Simulation summary

With DFT-LDA, we obtain for a nanosheet of indium(I) iodide (Cmcm) (number of layers: 3) an electron affinity of 3.6 eV.
Calculations on neutral antisite S on the Se sublattice (site 2 of 3) in ZrPtSSe3 (P3m1) (24-atom simulation cell, with respect to the elemental phases) with DFT-LDA (remark: doubtful: it includes the strain energy of another functional's geometry) yield a defect formation energy of -0.5 eV.
With MACE-MPA-0 (machine-learned potential), we obtain for a neutral vacant Ti site in TiNbRu2 (P4/mmm) (32-atom simulation cell, with respect to the elemental phases) a defect formation energy of 2.5 eV.
With DFT (PBE), we obtain for the (11-20) face of TaVN2 (P-6m2) (d_slab = 7.2 Å) a work function of 4.3 eV.
With PBE+D4, we obtain for the (11-20) face of ordered In0.5Ga0.5N (P3m1) (d_slab = 10.1 Å) an ionization energy of 5.3 eV.
Calculations on the (100) face of YCuAs2 (P4/nmm) (d_slab = 5.8 Å) with DFT (PBEsol) yield a surface energy of 1.4 J/m2.
Calculations on cerium trialuminide (Pm-3m) with PBEsol+D3(BJ) (remark: doubtful: it includes the strain energy of another functional's geometry) yield an energy of formation of -0.3 eV/atom.
With DFT (PBE), we obtain for NiO (Fm-3m) (remark: not the ground state; doubtful) a density of states within about 0.4 eV of the Fermi level of 0.586 states/eV per atom.
Calculations on the (11-20) surface of NiTeSe (P3m1) (3.7 Å film) with r2SCAN+rVV10 (remark: doubtful: it includes the strain energy of another functional's geometry) yield a surface energy of 0.6 J/m2.
With rev-vdW-DF2, we obtain for a nanosheet of rhombohedral molybdenum disulfide (1 ML) a cleavage energy of 0.4 J/m2.
With DFT-LDA, we obtain for a nanosheet of ScGaS3 (P3m1) (1 ML) (remark: doubtful) an ionization energy of 7.1 eV.
With DFT (PBE), we obtain for the (100) face of ordered Hf0.5Zr0.5O2 (I-4m2) (d_slab = 6.0 Å) a theoretical band gap of 3.7 eV.
Calculations on Sn substituting for Ga in CuAu-ordered InGaP2 (P-4m2) (1 in 8) with MACE-MPA-0 (machine-learned potential) yield a substitution energy of 1.0 eV.
With DFT (PBEsol), we obtain for the (010) face of ordered CuCl0.5Br0.5 (Pmc21) (d_slab = 19.9 Å) an electron affinity of 4.3 eV.
Calculations on the (010) surface of Pb3Cd2Se5 (C2/m) (9.0 Å film) with r2SCAN meta-GGA yield an electron affinity of 3.6 eV.
Calculations on Li4Zn3CdP4 (P-43m) with DFT (PBE) yield a birefringence (extraordinary less ordinary index) of 0.000.
Calculations on neutral H in an interstitial position in PtSSe (P3m1) (24-atom host supercell) with HSE06 hybrid DFT (remark: doubtful) yield a net spin moment of the cell of 0.000 μB and a largest spin moment on one atom of 0.000 μB.
Calculations on GeCSi6 (Cm) with DFT-LDA yield a volume of 17 Å³/atom.
Calculations on substitutional Br on the Te site (site 2 of 4) in Sb2SeTe2 (P1) (substituted fraction x = 1/12) with PBE+D3(BJ) yield a lattice constant a of 4.175 Å, a lattice constant b of 7.349 Å, a lattice constant c of 10.08 Å, a mean distance from the doped site to its 6 nearest neighbours of 3.170 Å and a change in volume per atom of 0.259 %.
With AM05, we obtain for substitutional Sn on the Si site in Co2CrSi (Fm-3m) (substituted fraction x = 1/8) (remark: doubtful: the average over energy may be far from the value at the Fermi level itself, and can even change the other way) a spin polarisation near the Fermi level of 62.65 %.
Calculations on the (11-20) face of Ga2NAs (P3m1) (d_slab = 7.1 Å) with PBEsol+D3(BJ) yield an ionization energy of 4.9 eV.
With r2SCAN meta-GGA, we obtain for the (11-20) surface of O3-NaCoO2 (R-3m) (8.7 Å film) an ionization energy of 3.6 eV.
Calculations on the (11-20) surface of AgAl (R-3m) (8.9 Å film) with PW91 yield a density of states within about 0.2 eV of the Fermi level of 0.415 states/eV per atom.
Calculations on NaLiSrGeS4 (I-4) with DFT (PBEsol) yield a mean electronic relative permittivity of 4.966, a long-wavelength refractive index (mean over directions) of 2.228 and a birefringence (extraordinary less ordinary index) of -0.002.
Calculations on VMoCo2Ni2 (C2) with PET-OMat-S (machine-learned potential) yield a shear modulus (Hill average) of 81.74 GPa, a Young's modulus (Hill average) of 218.2 GPa, a highest zone-centre vibration of the computed cell of 280.1 cm⁻¹, an energy of mixing from VMoNi4 and VMoCo4 in the C2/m structure of 9.429 meV/atom, a Poisson's ratio (Hill average) of 0.335 and a longitudinal speed of sound in a polycrystal of 6.051 km/s.
With LAK, we obtain for neutral antisite Sb on the Al sublattice (next to 3 As and 1 Sb) in Al3As2Sb (Cm) (30-atom host supercell) a theoretical widest gap near the Fermi level of 0.715 eV and a theoretical gap between filled and empty levels of 0.638 eV.
With revTPSS, we obtain for Zr3Cu4Si2 (P-62m) a density of states within about 0.4 eV of the Fermi level of 0.414 states/eV per atom.
With r2SCAN+D3(BJ), we obtain for substitutional P on the Se site (site 1 of 5) in SnSSe (P3m1) (x_P = 20%) a lattice constant a of 3.787 Å, a lattice constant c of 28.97 Å, a mean distance from the doped site to its 3 nearest neighbours of 2.428 Å and a change in volume per atom of -2.255 %.
Calculations on Ta2W2Se7Te (Cm) with PBE+D3(BJ) (remark: doubtful) yield a density of states within about 0.4 eV of the Fermi level of 0.453 states/eV per atom.
With DFT (PBEsol), we obtain for a (100) slab of CoPd (thickness ≈ 8 Å, indexed as {110} in the underlying cubic cell, Ni substituted for the outermost Pd) a net moment of 1.2 μB/atom.
With DFT (PBEsol), we obtain for Ti2SiO6 (C2) an energy of formation of -3.0 eV/atom.
Calculations on the (001) face of W3Mo4 (C2/m) (d_slab = 5.2 Å) with DFT (PBE) yield a density of states within about 0.2 eV of the Fermi level of 1.186 states/eV per atom.